PBEsol run on cubic Al1 Ca6 O2 Sn1 (#225), +3% biaxial strain parallel to (001), zero out-of-plane strain finished: density of states within about 0.2 eV of the Fermi level = 0.575 states/eV per atom, energy relative to the unstrained cell = 13.41 meV/atom, mean in-plane stress, positive in tension = 3.162 GPa
HSE12s run on tetragonal In1 Ni1 Pd1 Sn1 (#99), uniaxially strained by -3.6% along [001] finished: computed band gap = 0.00 eV
r2SCAN run on cubic Mg1 S4 Sn3 (#221) finished: density of states within about 0.2 eV of the Fermi level = 0.022 states/eV per atom, shear modulus (Hill average) = 35.08 GPa, Young's modulus (Hill average) = 88.56 GPa, elastic constant C11 = 147.4 GPa, elastic constant C12 = 19.45 GPa, elastic constant C44 = 22.91 GPa
LDA run on Cu2InGaSe2Te2 (C2) finished: computed band gap = 0.00 eV